Task: estimate the r²SCAN result for CsLiThF6 in P312.
Answer: closest Li–F contact distance 2.08 Å, closest Th–F contact distance 2.23 Å and closest Cs–F contact distance 3.02 Å

Q: What does r²SCAN give for ScZr2P3 in Pnma?
A: The closest Sc–P contact distance is 2.63 Å and the closest Zr–P contact distance is 2.64 Å.

Task: estimate the r²SCAN result for Cs2K4Mg2O5 in No. 12.
Answer: closest Mg–O contact distance 1.89 Å, closest K–O contact distance 2.62 Å and closest Cs–O contact distance 3.09 Å

Q: What does r²SCAN give for Mg16Zn12Sn in Cm?
A: The NN Zn–Zn separation is 2.54 Å, the closest Mg–Zn contact distance is 2.77 Å, the closest Zn–Sn contact distance is 2.88 Å and the NN Mg–Mg separation is 2.94 Å.

Q: What does r²SCAN give for Zr2TiZnN in No. 123?
A: The closest Ti–N contact distance is 2.01 Å, the closest Zr–N contact distance is 2.25 Å and the closest Zr–Zn contact distance is 3.01 Å.

Q: What does r²SCAN+rVV10 give for C8H4Br6 in No. 15?
A: The closest C–H contact distance is 1.08 Å, the NN C–C separation is 1.38 Å and the closest C–Br contact distance is 1.95 Å.

Task: estimate the r²SCAN+U result for Ra2FeSbO6 in No. 225.
Answer: closest Sb–O contact distance 2.02 Å, closest Fe–O contact distance 2.09 Å and closest Ra–O contact distance 2.91 Å

Q: What does r²SCAN give for LiCd4Ge5O14(OH) in No. 2?
A: The closest O–H contact distance is 1.04 Å, the closest Ge–O contact distance is 1.72 Å, the closest Li–O contact distance is 1.94 Å and the closest Cd–O contact distance is 2.20 Å.